| Crystal | System | Theory | Shortest N-Mo distance (adsorbate N, surface Mo) [Å] | r(N–H) within the adsorbate [Å] |
|---|---|---|---|---|
| NH2 adsorbed on Mo(321) precovered with 12.6 NH per nm² | 1.11 nm² cell | rev-vdW-DF2 | 2.17 | 1.02 |